Calculated properties

Q: What does PBEsol on HSE06 geometries give for a pair made of a Be substitutional on Ga and the Ga vacancy in wurtzite GaN (charge -2, spin 1, about C1 symmetry, nucleus: Ga with 4 N at 1.92 to 1.96 Å, 5.23 Å from the atom with the most spin) (remark: the isotropic part lacks core polarization)?
A: The Fermi contact term for ⁶⁹Ga is -38.7 MHz and the b(⁶⁹Ga) (axial hf term, A∥ = a + 2b) is 0.63 MHz.

Q: What does rev-vdW-DF2 give for CH3CH2O adsorbed on a (110) molybdenum surface already carrying 2.3 acetylacetonate groups per square nanometer (1.75 nm² cell, acac: acetylacetonate) (remark: this method missed its lab check on clean surfaces; the layer has a lower arrangement that the search missed; the clean surface's cell may differ in width)?
A: The shift in adsorption energy vs. the clean surface (positive if weaker) is 0.18 eV.

Q: What does RPBE//rev-vdW-DF2 give for the reaction Ru(tmm)(CO)3* → Ru(CH2C(CH)CH2)(CO)3* + H* on Al-terminated RuAl(100) precovered with 22.3 Ru per nm² (1.61 nm² cell, tmm: trimethylenemethane) (remark: the program warned about an electronic state; the search may have missed a lower arrangement of the layer; it binds differently on the clean surface)?
A: The ΔE_a,app (covered − clean), with gas-phase reference states is -3.61 eV.

Task: estimate the r²SCAN result for an N vacancy near the interface of SiO2 on Si3N4 (model 2) (at a depth of 4.9 Å in amorphous Si3N4 from interface 2, 3-fold coordinated by Si) (remark: one site in one model; a metastable level in HSE06; the glass itself may hold the carrier; the carrier is trapped on other atoms nearby; its rebonding leaves an atom further out short of a bond; the same calculation in HSE06 missed its lab check).
Answer: E_t − E_v (+2/+1), a-Si3N4 0.44 eV

Task: estimate the RPBE//r2SCAN+rVV10 result for the reaction O-H* + BH3 → O-BH2* + H2 (first ligand exchange) on monoclinic HfO2(-111) bearing 2.3 terminal OH and 2.3 bridging OH per nm² (hydroxylated) (in-plane supercell area of 1.31 nm²) (remark: r2SCAN+rVV10 missed its lab check on barriers; other bonds change too).
Answer: ΔE‡ relative to the adsorbed reactants 0.54 eV, TS energy relative to isolated reactants -0.69 eV and ΔE‡_rev (adsorbed products → TS) 0.99 eV

Q: What does CCSD(T)//ωB97X-D3(BJ) give for the protonolysis reaction InF3(g) + CH3CH2OH(g) → In(CH3CH2O)F2(g) + HF(g)?
A: The enthalpy of reaction at 298 K is 8.5 kJ mol⁻¹.

Q: What does r²SCAN give for wurtzite Al0.75Sc0.25N with Ca on 4.17% of the cation sites and O on 4.17% of the anion sites (stress-free, one quasi-random Al34Sc12Ca2N46O2 cell, uniform polarization reversal through the layered hexagonal structure) (remark: the same calculation in r2SCAN+rVV10 missed its lab check; real films switch at far lower fields)?
A: The intrinsic coercive field from the maximum slope of the switching path, forward is 17.6 MV/cm and the intrinsic coercive field for backward switching, from the steepest slope of the energy path is 17.1 MV/cm.

Q: What does PBEsol on HSE06 geometries give for a pair made of a Hf substitutional on Al and an O substitutional on N in 2H-AlN (charge +1, spin 1/2, about C1 symmetry, nucleus: N with 4 Al at 1.88 to 1.90 Å, 3.61 Å from the atom with the most spin) (remark: the sign means little, as η is near 1)?
A: The quadrupolar coupling constant C_Q for nitrogen-14 is -0.22 MHz.

Task: estimate the GGA-PBEsol result for P-doped Σ5 (210)[001] symmetric tilt grain boundary of bcc W (areal solute density 1/0.90 nm⁻²) (remark: only its sign in r2SCAN was checked against measurements; may depend strongly on the coverage).
Answer: effect of solute on work of separation, per solute atom, Rice-Wang (positive = cohesion-enhancing, negative = embrittling), ground-state solute site on either fracture surface -1.46 eV

Q: What does HSE give for a Hg substitutional on Ti in rutile O2Ti (total magnetization (μB): 0 for q = 0, 1 for q = -1, metastable minimum for q = 0) (remark: one charge is never the lowest (negative U); depends on the cell's size; such values missed their lab check)?
A: The reorganization energy in charge state 0, from the optimized geometry of charge state -1 is 0.90 eV, the Huang–Rhys factor in charge state 0, starting from the geometry of charge state -1 is 17, the effective vibrational energy ħΩ of the charge 0 state along the 0/-1 configuration coordinate is 46 meV, the reorganization energy in charge state -1, from the optimized geometry of charge state 0 is 1.06 eV, the Huang–Rhys factor in charge state -1, starting from the geometry of charge state 0 is 20 and the effective vibrational energy ħΩ of the charge -1 state along the 0/-1 configuration coordinate is 45 meV.

Task: estimate the r2SCAN+rVV10 result for the band of the bend of OH bonded to Si (the highest in wavenumber of 3 such; one mode per cell) at the reacting site before the step Hf-O-H* + TiCl4 → Hf-O-TiCl3* + HCl (earlier: HfCl4 binds at O-H and loses Cl as HCl, then H2O replaces the grafted group's Cl with OH, releasing HCl (three times)) on α-cristobalite SiO2(101) with a single-silanol density of 4.9 nm⁻² (in-plane cell area of 1.6 nm²) (remark: not checked against measurements).
Answer: surface-normal component of the infrared intensity per cell 45 km/mol

Q: What does HSE give for interstitial O near the interface of HfO2 on GaN(0001) (1.0 Å into the amorphous HfO2 from interface 1, the Ga face, (0001), of GaN against HfO2, bonded to 2 Ga + 1 N at charge +2, bonded to 1 Ga + 2 Hf at charge -2) (remark: one site in one model; includes a wider rearrangement of the stack; the defect moves or rebonds away from this site; not converged with the cell's size; this method missed its lab check)?
A: The Fermi level position above the GaN VBM where the stable charge state changes between 0 and -2 is 0.91 eV, the trap depth below the GaN conduction band edge, 0/-2 transition is 2.30 eV, the E_t − E_v (0/-2), a-HfO2 is 1.91 eV and the depth of the (0/-2) defect level below the conduction band edge of amorphous HfO2 is 3.64 eV.